1. MnF3 in C2/c, temperature: 300: Boltzmann equation in r²SCAN+U ratio of the best direction's lattice thermal conductivity to the worst's at 300 K by the Boltzmann equation in r2SCAN+U 1.77, mean width of the phonons, as a share of their frequency, at 300 K by the Boltzmann equation in r2SCAN+U 3.0 %, share of the lattice thermal conductivity that is tunnelling between modes at 300 K by the Boltzmann equation in r2SCAN+U 9 %
2. F₅Mn₂ in P1̄, no. 2, temperature: 300: Boltzmann equation in r²SCAN+U ratio of the best direction's lattice thermal conductivity to the worst's at 300 K by the Boltzmann equation in r2SCAN+U 2.67, mean width of the phonons, as a share of their frequency, at 300 K by the Boltzmann equation in r2SCAN+U 7.6 %, share of the lattice thermal conductivity that is tunnelling between modes at 300 K by the Boltzmann equation in r2SCAN+U 37 %